Calculated properties

anatase-type TiO2 with a clean exposed (101) plane, ordered monolayer of the phosphonic acid C6H6F9O3P (R-PO(OH)2 → RPO3H* + H*, R = 1H,1H,2H,2H-perfluorohexyl, H* on a surface anion), molecules packed at 2.58 per nm², 1 to a cell by optB88-vdW on rev-vdW-DF2 geometries (remark: not checked against measurements) -> reaction energy per molecule (from the uncoated surface and the gas, negative if favourable) -3.06 eV